First-principles data

MgSe in P63/mmc | r²SCAN+rVV10 | shear modulus of elasticity: 44 GPa | modulus of elasticity: 108 GPa